Simulation summary

Crystal; Case; Functional; Remark; Electronic density of states near the Fermi level (within about 0.4 eV) [states/eV per atom]
shandite Rh3Sn2S2; Bi incorporated on the S sublattice, on 1 of 8 sublattice sites; DFT (r2SCAN); doubtful; 0.428